When a Li atom occupying a Zn lattice site paired with a Zn-site vacancy (LiZn–VZn) in zinc-blende ZnSe (charge -1, Cs symmetry, local vibrational mode: the highest of 2) is calculated with r2SCAN, the harmonic frequency is 417 cm-1, the harmonic vibrational frequency (64-site supercell, single k-point) is 420 cm-1 and the harmonic vibrational wavenumber after ⁷Li → ⁶Li substitution of the defect Li atom is 449 cm-1. We ran r²SCAN+rVV10 on a neutral 180-degree domain wall in single-layer SiTe with the SnS structure (started on a row with an upper metal, two walls per 10 cells) (remark: not checked against measurements; the gap closes, so it's sensitive to the k-mesh; the wall may be at a saddle, and functionals differ widely) and found that its DW energy EDW (negative if the striped state is preferred) is 113.34 meV/Å. When a Ga atom (neighbours O at 1.81, 1.87 and 1.87 Å; H at 1.59 Å; nearest metal Zn at 2.93 Å; 1.59 Å from the defect) at an O vacancy holding one H (charge -1; as H on metal; the missing O was bonded to 2 Ga and 1 Zn; nearest metals Ga at 1.8 Å, Ga at 1.8 Å, Zn at 2.4 Å, Zn at 3.0 Å and Zn at 3.3 Å) in Ga-Zn-O in the amorphous phase (Ga:Zn at. ratio 1:1) is calculated with HSE06 on r²SCAN geometries (remark: such values missed their lab check; a learned potential made the glass; metals trap two of the electrons), the NQCC C_Q for Ga-71 is -16.6 MHz and the quadrupolar asymmetry is 0.36. We ran harmonic transition-state theory on rev-vdW-DF2 on *H2O → *OH + *H on CH2CHCH2*-precovered Rh(111), 3.0 CH2CHCH2* nm⁻² (1.01 nm² cell) (remark: this method missed its lab check on clean surfaces' barriers) and found that its log10 of the rate constant of the forward reaction in s⁻¹ at 200 °C is 5.4, its log10 of the rate constant of the forward reaction in s⁻¹ at 300 °C is 6.5, its log10 of the rate constant of the forward reaction in s⁻¹ at 400 °C is 7.2, its base-10 logarithm of the per-site reverse rate constant in s⁻¹ at 300 °C and unit coverages is 6.6 and its log10 of the reactive uptake coefficient at 300 °C, excluding site blocking by the layer is -5.1. We ran r²SCAN+rVV10 on Pd on Zn's site in ZnTe (F-43m) (remark: this charge state isn't settled) and found that its shortest Pd–Te bond length, q = +1 is 2.65 angstrom, its off-centre displacement of the Pd atom at charge +1 is 0.08 angstrom, its shortest Pd–Te bond length, q = 0 is 2.63 angstrom and its off-centre displacement of the Pd atom at charge 0 is 0.14 angstrom. When Ru on the Co site at the coincidence interface between B20 CoSi(001) and Ti-terminated TiN(111) (one solute atom per 1.15 nm², matched at 6:15 surface cells, rotated by 0°, TiN strained by 1.5% and -2.4%) is calculated with RPBE (remark: the same calculation in r2SCAN missed its lab check; an idealized interface, with no sites tried inside the TiN; the interface was relaxed in a higher electronic state; the conductor would break within itself first), the free-surface minus interface segregation energy per solute atom (Rice-Wang, negative = embrittling), with the solute on the TiN fracture surface is 1.90 eV. When an O-on-N antisite (ON) in sinoite (Si2N2O) (net spin 0 μB at charge +1 and 1 μB at charge 0) is calculated with r2SCAN (remark: one charge is never the lowest (negative U)), the configuration coordinate displacement ΔQ for the +1/0 transition is 5.32 amu^½ Å and the maximum atomic displacement between charge states +1 and 0 is 0.91 angstrom. We ran r²SCAN+rVV10 on initially clean GaN(10-10) with 1.0 adsorbed HBr molecules per nm² (0.99 nm² cell) and found that its mean Bader charge before modification of surface N bonded to 1 H of the added atoms is -1.59 e, its avg. Bader partial charge, surface N carrying 1 added H, after modification is -1.49 e, its pre-modification average N–Ga back-bond distance (bonds that remain unbroken) at surface N sites that bind 1 added H is 1.858 angstrom and its average backbond length to Ga after the modification for surface N bound to 1 of the added H (intact backbonds only) is 1.941 angstrom. We ran HSE06 on a Mn atom occupying a Ta lattice site (MnTa) in Ta3N5 (Cmcm, orthorhombic) (on the 8f site with 6 N neighbours at a mean 2.09 Å, with the pure elements as reservoirs) (remark: a lower state may be missing; a hybrid suits this metal reservoir poorly; not checked against measurements) and found that its defect formation enthalpy with the Fermi energy at midgap is 4.07 eV, its defect charge state q (EF at midgap) is -1 e, its formation energy at the VBM for charge state -1 is 5.20 eV and its formation energy at the VBM for charge state -2 is 6.58 eV. We ran HISS on a Si dangling bond (backed by two Si and one Ge, a model of the Pb1 centre) with added O near the interface of SiO2/Si0.75Ge0.25(001) strained to Si (1.0 Å into the Si0.75Ge0.25 from interface 1) (remark: one site in one model; the site was built around H, so may be tight; a lower structure may be missing; the passivant also bonds to other atoms; not checked against measurements) and found that its E_bind of O (isolated-atom reference, positive = stable against loss of the atom), same charge -1 with and without the atom is 7.14 eV and its BE w.r.t. free O atom (positive = bound, EF at Si0.75Ge0.25 CB edge) is 7.14 eV. When Mg randomly substituted for Si in NiSi (Pnma, orthorhombic) (6.2 per 100 lattice sites, or 12% of the Si sites, atoms at rest, averaged over directions) is calculated with PBEsol + Kubo-Greenwood (remark: a cell changed shape, which a film might not allow), the ρ0 is 50.5 μΩ-cm and the concentration-normalised residual resistivity of the defects is 8.1 μΩ cm per % of sites. When a Rh atom occupying a Zr lattice site (RhZr) in monoclinic ZrO2 (P2_1/c, monoclinic) (charge 0, spin 1/2, about C1 symmetry, nucleus: Zr with 7 O at 2.07 to 2.27 Å, 3.61 Å from the atom with the most spin) is calculated with HSE06 (remark: hardly checked against measurements for such a metal; the isotropic part lacks core polarization), the b(⁹¹Zr) (axial hf coupling, A∥ = a + 2b) is -1.04 MHz. When Se on P's site next to a vacancy of In in zinc-blende InP (F-43m) (charge -1, spin 1/2, about Cs symmetry, nucleus: P with 3 In at 2.51 to 2.53 Å, 4.02 Å from the atom with the most spin, mean of 2 alike) is calculated with PBEsol on HSE06 geometries (remark: the isotropic part lacks core polarization; in a test radical the isotropic part was over 25% off the all-electron value), the isotropic ³¹P hyperfine coupling constant is 63.2 MHz and the ³¹P anisotropic hyperfine coupling constant b (A∥ = a + 2b) is 12.2 MHz. When a Pd interstitial defect (Pd_i) in tetragonal perovskite BaTiO3 is calculated with HSE06 (remark: the perfect host is probably unstable at 0 K; a lower state may be missing; less sure for a partly filled d or f shell; a charge may not be stable; the host's gap is unsure; this method missed its lab check), the trap level Et − Ev (+3/+2) is 0.11 eV and the trap depth Ec − Et (+3/+2) is 3.23 eV. When the reaction Cu(hfac)(cod)(g) + 11/6 [AlH(CH3)2]3(g) → CuAl2(s) + AlH2(hfac)(g) + 5/2 Al(CH3)3(g) + cod(g) + 7/2 CH4(g) (cod: 1,5-cyclooctadiene, hfac: hexafluoroacetylacetonate) is calculated with optB88-vdW//rev-vdW-DF2 (remark: this method missed its lab check, putting depositions too far uphill), the ZPE-uncorrected reaction energy (electronic energies only) is -0.99 eV, the reaction free energy ΔG(T = 200 °C, pi = 1 bar for each gas) is -4.26 eV, the reaction free energy ΔG(T = 300 °C, pi = 1 bar for each gas) is -4.94 eV and the reaction free energy ΔG(T = 400 °C, pi = 1 bar for each gas) is -5.59 eV. We ran r2SCAN on C_O + H near the interface of amorphous HfO2 on amorphous InGaZnO4 (1.0 Å into the amorphous InGaZnO4 from interface 2) (remark: one site in one model; the glass itself may hold the carrier; the passivant doesn't stay bonded at the defect; includes a wider rearrangement of the stack; an unsure charge correction; the same calculation in HSE06 missed its lab check) and found that its (+7/+5) charge transition level above the VBM of amorphous InGaZnO4 is 1.34 eV.